Calculated properties

[LAK on r²SCAN geometries] InGaZnO₄ (amorphous, low density, 5.53 g/cm³), O atom (bonded to 1 In, 1 Ga and 2 Zn; to 1 In, 1 Ga and 1 Zn without the defect; 3.66 Å from the defect) at interstitial H (charge -1; as H on metal; nearest metals Ga at 1.7 Å, Ga at 2.0 Å, Zn at 2.9 Å, Ga at 2.9 Å and Ga at 3.4 Å) (remark: such values missed their lab check; a learned potential made the glass; usually not the lowest form at this charge; includes a lasting rearrangement of the glass): electric quadrupole coupling constant C_Q of the O-17 nucleus = -4.10 MHz